DFT results

HSE06 hybrid DFT run on Ga8As7P in F-43m, P on Ga's site, site 16e at 0.13 0.13 0.13 (remark: further charges may be stable) finished: (2+/+) thermodynamic transition level above the valence band edge = 0.70 eV, (2+/+) thermodynamic transition level below the conduction band edge = 0.79 eV, (+/0) thermodynamic transition level above the valence band edge = 0.98 eV, (+/0) thermodynamic transition level below the conduction band edge = 0.51 eV
r2SCAN meta-GGA run on InGaZnO4 in P2/m, F(i)–Mg(Zn) center, an ordered alloy (remark: Mg_Zn–F_i(+1) can rearrange into a lower defect; Mg_Zn–F_i can rearrange into a lower defect; the host may rearrange around Mg_Zn–F_i(+1)) finished: (+/0) thermodynamic transition level above the valence band edge = -0.16 eV